Calculated properties

HSE predicts that a pair made of indium-site silicon and indium-site zinc in bixbyite In₂O₃ (Ia3̄) (charge +1, spin 1/2, on the In site with 6 O at a mean 2.19 Å and the In site with 6 O at a mean 2.19 Å, about C1 symmetry, nucleus: In with 6 O at 2.14 to 2.41 Å, 2.19 Å from the atom with the most spin) (remark: a lower, rearranged state exists) has a quadrupole coupling eQVzz/h of ¹¹⁵In of 207 MHz, a field-gradient asymmetry η of 0.68, a net spin on the atom (in its Voronoi cell) of -0.003 electrons, a net s spin on the atom (in its PAW sphere) of -0.003 electrons, a net p spin on the atom (in its PAW sphere) of -0.003 electrons and a net d spin on the atom (in its PAW sphere) of 0.002 electrons.